Computed values

CrAt2 (No. 12) was studied in HSE06 hybrid DFT, where its calculated min. direct gap equals 2.09 eV and its calculated E_g^SOC equals 1.74 eV.
Within HSE06 hybrid DFT, Rb3PaU3Se8 (No. 166) is found to have a calculated min. direct gap of 0.67 eV.
Within r2SCAN meta-GGA, MgPuF5 (No. 15) is found to have a calculated min. direct gap of 1.21 eV and a calculated E_g^SOC of 1.00 eV.
Ca2TiGeO6 (No. 123) was studied in HSE06 hybrid DFT, where its calculated min. direct gap equals 4.35 eV and its calculated E_g^SOC equals 4.22 eV.